Computed values

| compound | space group | case | theory | remark | result |
|---|---|---|---|---|---|
| tetragonal CNSc2 | P4/mmm | - | LDA | - | average DOS within approximately ±0.4 eV of the Fermi level 0.419 states/eV per atom; alloy formation enthalpy from the Fm-3m parent compounds ScN and ScC 32.46 meV atom⁻¹ |
| rock salt hafnium nitride | Fm-3m | Zr substituting for Hf, 3.7% Zr substitution | PBE | - | average DOS within approximately ±0.4 eV of the Fermi level 0.289 states/eV per atom |
| PdAu | R-3m | Ag substituting for Au, under +0.8% of biaxial strain in the (0001) plane ({111} on the underlying cubic axes), 12.5% Ag | PBEsol | doubtful | average DOS within approximately ±0.4 eV of the Fermi level 0.663 states/eV per atom |
| IrRh2Co9 | P-62m | - | revPBE | - | average DOS within approximately ±0.4 eV of the Fermi level 1.089 states/eV per atom; near-EF spin polarization -35.30 %; largest local spin magnetic moment μ_spin 1.848 μ_B |
| HfPtSe3Te | - | two-dimensional crystal | r2SCAN | doubtful | average DOS within approximately ±0.4 eV of the Fermi level 0.140 states/eV per atom |
| hexagonal Ag3In3Mg2 | P-6m2 | - | PBE | doubtful | average DOS within approximately ±0.4 eV of the Fermi level 0.343 states/eV per atom |
| SnGe3 | P3m1 | - | LDA | - | average DOS within approximately ±0.4 eV of the Fermi level 0.103 states/eV per atom |
| rhombohedral Hf4N5Nb | R-3m | Ta substituting for Hf (site 1 of 2), 25% Ta substitution | LDA | - | average DOS within approximately ±0.4 eV of the Fermi level 0.317 states/eV per atom |
| MoN | P3m1 | neutral O interstitial, 36-atom cell | PBEsol | - | average DOS within approximately ±0.4 eV of the Fermi level 0.440 states/eV per atom |
| trigonal N3TaTiZr | P3m1 | W substituting for Ta, substituted fraction x = 1/4 | vdW-DF-C09 | - | average DOS within approximately ±0.4 eV of the Fermi level 0.363 states/eV per atom |
| trigonal CGeSiSn | P3m1 | with -3% equibiaxial strain parallel to (0001) in the ordered crystal's frame | r2SCAN | - | average DOS within approximately ±0.4 eV of the Fermi level 0.086 states/eV per atom |
| Ga3Al3N5P | P3m1 | Mg substituting for Al (site 2 of 3), 1 in 9 | r2SCAN | - | average DOS within approximately ±0.4 eV of the Fermi level 0.034 states/eV per atom |
| orthorhombic Ba2CaNb4O12Pb | Fmmm | - | LDA | - | average DOS within approximately ±0.4 eV of the Fermi level 0.282 states/eV per atom |
| rhombohedral Au2In3Sb | R3m | Cd substituting for In (site 1 of 3), substituted fraction x = 1/12 | PBEsol | doubtful | average DOS within approximately ±0.4 eV of the Fermi level 0.327 states/eV per atom |
| hexagonal N4Ta3W | P-6m2 | Mo substituting for Ta (site 2 of 2), substituted fraction x = 1/12 | AM05 | - | average DOS within approximately ±0.4 eV of the Fermi level 0.314 states/eV per atom |
| CaCu5-type SrCu5 | P6/mmm | - | PBE | - | average DOS within approximately ±0.4 eV of the Fermi level 0.421 states/eV per atom |
| orthorhombic MoS8VW2 | Pmm2 | - | PBE | - | average DOS within approximately ±0.4 eV of the Fermi level 0.231 states/eV per atom |
| tetragonal indium antimonide (InSb) | P4/mmm | - | r2SCAN | - | average DOS within approximately ±0.4 eV of the Fermi level 0.521 states/eV per atom |
| trigonal AgAuPd2Sn2 | P-3m1 | - | PBEsol | - | average DOS within approximately ±0.4 eV of the Fermi level 0.300 states/eV per atom |
| tetragonal Co6TaTi | P4/mmm | neutral Ta-on-Ti antisite, supercell of 32 atoms | MS2 | - | average DOS within approximately ±0.4 eV of the Fermi level 0.566 states/eV per atom |
| tetragonal HfN3NbTi | I4mm | neutral vacant N site (next to 4 Hf, 1 Nb and 1 Ti), supercell of 30 atoms | r2SCAN+rVV10 | - | average DOS within approximately ±0.4 eV of the Fermi level 0.361 states/eV per atom |
| tantalum diselenide (TaSe2) | - | vanadium substituting for Ta in a sheet, substituted fraction x = 1/12 | PBEsol | - | average DOS within approximately ±0.4 eV of the Fermi level 0.489 states/eV per atom; near-EF spin polarization 0.37 %; net spin magnetisation per cell 1.49 μ_B; largest local spin magnetic moment μ_spin 1.126 μ_B |
| orthorhombic NbS2Se2W | Pmm2 | - | r2SCAN | doubtful | average DOS within approximately ±0.4 eV of the Fermi level 0.413 states/eV per atom |
| monoclinic AgAl3 | C2/m | Cd substituting for Ag, substituted fraction x = 1/9 | r2SCAN | doubtful | average DOS within approximately ±0.4 eV of the Fermi level 0.305 states/eV per atom |